| Compound | System | Functional | Remark | Number of contacts from film N to electrode Pt, normalized by interface area [per nm²] | Minimum d(N–Pt) across the interface (film N, electrode Pt) [angstrom] | ⟨d⟩ of N(film)–Pt(electrode) contacts [angstrom] | Number of contacts from film Sc to electrode Pt, normalized by interface area [per nm²] | Minimum d(Sc–Pt) across the interface (film Sc, electrode Pt) [angstrom] | ⟨d⟩ of Sc(film)–Pt(electrode) contacts [angstrom] |
|---|---|---|---|---|---|---|---|---|---|
| parallel-plate capacitor of wurtzite-type Al₀.₆₇Sc₀.₃₃N(0001) with both Pt(111) plates grounded | 8 cation planes thick, ordered alloy with zigzag chains of the rarer cation, fcc Pt strained to fit the film, single domain, with 1/3 F added for each outermost cation at its top interface, polarized away from the top interface, at the interface that the polarization points away from | r2SCAN+rVV10 | not checked against measurements; an interface reacted | 14.5 | 1.94 | 2.03 | 10.9 | 3.05 | 3.32 |
| a shorted capacitor of wurtzite Al0.67Sc0.33N (0001) on Pt(111) and under Ti(0001) | 8 cation planes thick, ordered alloy with zigzag chains of the rarer cation, fcc Pt and hcp Ti strained to fit the film, single domain, polarized toward the top interface, at the interface that the polarization points away from | r2SCAN+rVV10 | not checked against measurements; an electrode reconstructed; an interface reacted | 10.9 | 2.10 | 2.13 | 14.5 | 2.65 | 3.30 |